Simulation summary

* I:CdS in the wurtzite (P6₃mc) phase at [I] = 1.2×10²¹ cm⁻³ (6.25% of the S sites), neutral dopants in a periodic supercell, lattice constants fixed at the undoped r2SCAN+rVV10 values, without SOC: TASK on r2SCAN geometries (remark: the same calculation in HSE06 missed its lab check) rise of the absorption edge (undoped host with as many electrons in rigid bands) 1.312 eV, optical effective mass (undoped host with as many electrons in rigid bands) 0.530 m_e, unscreened plasma energy (undoped host with as many electrons in rigid bands) 1.80 eV
* GaAs:Hg (F-43m, [Hg] = 1.4×10²¹ cm⁻³, 6.25% of the Ga sublattice), periodically doped with neutral impurities, r2SCAN cell parameters from before doping, excluding SOC: HSE06 on r2SCAN geometries (remark: this method missed its lab check) rise of the absorption edge (undoped host with as many holes in rigid bands) 0.652 eV, optical effective mass (undoped host with as many holes in rigid bands) 0.428 m_e, unscreened plasma energy (undoped host with as many holes in rigid bands) 2.10 eV
* H-doped Zn<sub>2</sub>SnO<sub>4</sub> (P<sub>4122</sub>) with 1.56% of the O sites substituted (7.7×10²⁰ cm⁻³), periodic dopant array (neutral), site among 3 Zn and 1 Sn, lattice not relaxed for doping (undoped r2SCAN), site symmetry 1, without SOC: TASK on r2SCAN geometries (remark: the same calculation in HSE06 missed its lab check) rise of the absorption edge (undoped host with as many electrons in rigid bands) 0.881 eV, optical effective mass (undoped host with as many electrons in rigid bands) 0.416 m_e, unscreened plasma energy (undoped host with as many electrons in rigid bands) 1.60 eV
* MgZnO<sub>2</sub> (space group 26, Pmc2₁) with an Nb concentration of 6.6×10²⁰ cm⁻³ on Mg sites (3.12% of them), non-SOC calculation, ordered alloy host at its undoped r2SCAN lattice constants, periodic neutral impurity array: TASK on r2SCAN geometries (remark: the same calculation in HSE06 missed its lab check) rise of the absorption edge (undoped host with as many electrons in rigid bands) 0.695 eV, optical effective mass (undoped host with as many electrons in rigid bands) 0.459 m_e, unscreened plasma energy (undoped host with as many electrons in rigid bands) 1.41 eV
* MgZnO<sub>2</sub> in space group Pmc2₁ doped to 2.6×10²¹ cm⁻³ with Nb on the Mg sublattice (12.5% of sites), non-SOC calculation, ordered alloy host at its undoped r2SCAN lattice constants, periodic neutral impurity array: HSE06 on r2SCAN geometries (remark: this method missed its lab check) rise of the absorption edge (undoped host with as many electrons in rigid bands) 1.617 eV, optical effective mass (undoped host with as many electrons in rigid bands) 0.575 m_e, unscreened plasma energy (undoped host with as many electrons in rigid bands) 2.52 eV
* ZnSe:Na (F-43m, [Na] = 1.4×10²¹ cm⁻³, 6.25% of the Zn sublattice), periodically doped with neutral impurities, r2SCAN cell parameters from before doping, excluding SOC: TASK on r2SCAN geometries (remark: the same calculation in HSE06 missed its lab check) rise of the absorption edge 0.506 eV, optical effective mass of the holes 0.877 m_e, unscreened plasma energy 1.47 eV
* Ge (Fd-3m) with Cd on 3.12% of the Ge sites (1.4×10²¹ cm⁻³), periodic array of neutral dopants, at the undoped r2SCAN lattice, no spin-orbit coupling, conduction band edge taken at L: DFT-r2SCAN (remark: the same calculation in HSE06 missed its lab check) rise of the absorption edge (undoped host with as many holes in jellium) 1.296 eV, optical effective mass (undoped host with as many holes in jellium) 0.363 m_e, unscreened plasma energy (undoped host with as many holes in jellium) 3.22 eV
* 2H-phase MoTe<sub>2</sub> (P63/mmc) with 2% Nb-for-Mo substitution (dopant concentration 2.6×10²⁰ cm⁻³), bulk layered compound, periodic impurities in the neutral charge state, lattice vectors from r2SCAN+rVV10 before doping, SOC off: TASK on r2SCAN+rVV10 geometries (remark: the same calculation in HSE06 missed its lab check; the sampled k-points may miss some valleys) rise of the absorption edge 0.022 eV, optical effective mass of the holes 1.15 m_e, unscreened plasma energy 0.557 eV
* Si-doped GaSb (F-43m, 5.5×10²⁰ cm⁻³, 3.12% of Ga sites substituted), neutral dopants in a periodic supercell, lattice constants fixed at the undoped r2SCAN+rVV10 values, without SOC: LAK on r2SCAN geometries (remark: the same calculation in HSE06 missed its lab check; the sampled k-points may miss some valleys) rise of the absorption edge (undoped host with as many electrons in jellium) 0.494 eV, optical effective mass (undoped host with as many electrons in jellium) 0.178 m_e, unscreened plasma energy (undoped host with as many electrons in jellium) 2.06 eV
* Ge (Fd-3m) with V on 1.56% of the Ge sites (6.8×10²⁰ cm⁻³), periodic array of neutral dopants, at the undoped r2SCAN lattice, no spin-orbit coupling, conduction band edge taken at L: LAK on r2SCAN geometries (remark: the same calculation in HSE06 missed its lab check) rise of the absorption edge 0.626 eV, optical effective mass of the holes 0.376 m_e, unscreened plasma energy 1.58 eV
* ZnSe:Li (F-43m, [Li] = 1.4×10²¹ cm⁻³, 6.25% of the Zn sublattice), periodically doped with neutral impurities, r2SCAN cell parameters from before doping, excluding SOC: TASK on r2SCAN geometries (remark: the same calculation in HSE06 missed its lab check) rise of the absorption edge (undoped host with as many holes in rigid bands) 0.425 eV, optical effective mass (undoped host with as many holes in rigid bands) 0.716 m_e, unscreened plasma energy (undoped host with as many holes in rigid bands) 1.63 eV
* Mg-doped GaSb (F-43m, 2.7×10²⁰ cm⁻³, 1.56% of Ga sites substituted), neutral dopants in a periodic supercell, lattice constants fixed at the undoped r2SCAN+rVV10 values, without SOC: DFT-r2SCAN (remark: the same calculation in HSE06 missed its lab check) rise of the absorption edge 0.306 eV, optical effective mass of the holes 0.313 m_e, unscreened plasma energy 1.10 eV